Crystal	Case	Theory	Remark	Result
gas-phase reaction ZnMe(NEt2) → ZnHMe + EtN=CHMe	-	r²SCAN-D4//PBE0-D3(BJ)	not checked against measurements	reaction enthalpy at 298 K 98.5 kJ/mol
gaseous In(CH2tBu)Cl	name: chloro(neopentyl)indium	ωB97M-V//ωB97X-D3(BJ)	not checked against measurements	adiabatic ionization energy 6.53 eV
clean (110) surface of AlAs	reaction AsH2C(CH3)3(g) → AsHC(CH3)3* + H* (dissociative adsorption; AsHC(CH3)3 goes to the Al atom and H to the As atom) at two bonded surface atoms (bare Al and bare As), 1.36 nm² cell	r²SCAN+rVV10	this method missed its lab check on barriers	activation barrier (from the adsorbed state) 1.22 eV; transition-state energy (relative to the separated reactants) 0.05 eV; reverse barrier 0.86 eV
monoclinic (P21/c) HfO2 with N on 3.12% of the anion sites and compensating vacancies on 1.56% of the O sites	clamped to the polar phase's (111) plane at 0% biaxial strain, in its own lowest orientation, Hf32O61N2 cell	HSE06 on r²SCAN+rVV10 geometries	not checked against measurements; the monoclinic phase is strongly distorted	computed band gap (counting any defect levels) 4.86 eV